orthorhombic B6Er2Re [Pbam] / r2SCAN meta-GGA / mean interband ε″ (800–2500 nm): 18
hexagonal C2InSeZr4 [P-6m2] / r2SCAN meta-GGA / mean interband ε″ (800–2500 nm): 30
tetragonal Cu5Pd4Rh [P4/mmm] / r2SCAN meta-GGA / mean interband ε″ (800–2500 nm): 32
orthorhombic Au5MgPd2 [Pbam] / r2SCAN meta-GGA / mean interband ε″ (800–2500 nm): 45